Calculated properties

DFT-HSE06 predicts that InAlPSb (space group R3m) has a computed smallest direct gap of 0.690 eV.
DFT-PBE predicts that ordered Zn0.5Hg0.5S (space group P3m1) has a volume of 23.4 Å³ per atom.